Computed values

At the PBEsol level, PtTiCa<sub>2</sub>O<sub>6</sub> (C2/m) (+1% biaxial strain in the (010) plane, other dimensions held) shows an electron band mass of 0.83 m_0.
At the rev-vdW-DF2 level, SiH (P-3m1) (-3% biaxial strain in the (0001) plane, other dimensions held) shows an electron band mass of 0.30 m_0.
At the PBE+D3 level, CsPbI<sub>3</sub> (cesium lead iodide) (Pm-3m) (on the lattice of CsPbBr3) shows an electron band mass of 0.07 m_0.
At the GFN1-xTB (tight binding) level, a two-dimensional (2D) nanosheet of ordered W<sub>0.25</sub>Mo<sub>0.75</sub>S<sub>2</sub> shows an electron band mass of 0.52 m_0.
According to LDA, AlYPAs (R3m) has an electron band mass of 0.49 m_0.
According to PBE, LiPSe2 (Cm) has an electron band mass of 0.06 m_0.
At the PBEsol level, ordered Cd<sub>0.2</sub>Hg<sub>0.2</sub>Zn<sub>0.6</sub>Te (Cc) shows an electron band mass of 0.05 m_0.
According to LDA, a two-dimensional (2D) nanosheet of ordered PbS<sub>0.5</sub>Se<sub>0.5</sub> (remark: doubtful) has an electron band mass of 0.12 m_0.
According to BLYP, AlInMgO<sub>4</sub> (Imma) has an electron band mass of 0.29 m_0.
At the PBE level, ordered BaZr<sub>0.5</sub>Hf<sub>0.5</sub>O<sub>3</sub> (P4/mmm) (on the lattice of Ba2ZrTiO6) shows an electron band mass of 0.45 m_0.
At the PBEsol level, Li<sub>3</sub>TaO<sub>4</sub> (lithium orthotantalate) (Pmn2<sub>1</sub>) (-0.5% uniaxial strain along [001]) shows an electron band mass of 0.67 m_0.
According to PBE+D3, GaInO<sub>3</sub> (R3c) has an electron band mass of 0.18 m_0.
According to PBEsol, TiSnSi2O8 (C2) (on the lattice of SnSi2GeO8) has an electron band mass of 0.83 m_0.
At the r²SCAN level, Li2NbAsO6 (R3) shows an electron band mass of 1.10 m_0.
At the PBE+D3(BJ) level, Mg<sub>2</sub>SrSb<sub>2</sub> (P-3m1) shows an electron band mass of 0.29 m_0.
At the LDA level, Sn3S5Se (P3m1) shows an electron band mass of 0.33 m_0.
At the PBEsol+D3 level, ordered Ga<sub>0.75</sub>Al<sub>0.25</sub>P<sub>0.25</sub>As<sub>0.75</sub> (Cm) (+2.4% biaxial strain in the (010) plane) shows an electron band mass of 0.06 m_0.
According to r²SCAN, InAl<sub>2</sub>Sc<sub>3</sub>N<sub>6</sub> (P1) (P1 order) has an electron band mass of 0.53 m_0.
According to PBEsol, TiHf<sub>2</sub>GeO<sub>8</sub> (P2) (+1.5% uniaxial strain along [001], other dimensions held) (remark: doubtful) has an electron band mass of 1.17 m_0.
At the PBE level, ordered InSe<sub>0.5</sub>S<sub>0.5</sub> (Pmn2<sub>1</sub>) shows an electron band mass of 0.33 m_0.
At the PBEsol level, AlBiSc<sub>2</sub>O<sub>6</sub> (R3) shows an electron band mass of 0.94 m_0.
According to r²SCAN, InAl4Sb5 (R3m) (remark: doubtful: two programs disagree under PBEsol) has an electron band mass of 0.18 m_0.
At the PBE level, ordered LiTa<sub>0.5</sub>Nb<sub>0.5</sub>O<sub>3</sub> (R3) (+1.6% uniaxial strain along [0001]) (remark: doubtful) shows an electron band mass of 1.43 m_0.
According to TPSS, CaS<sub>2</sub> (calcium disulfide) (I4/mmm) has an electron band mass of 0.60 m_0.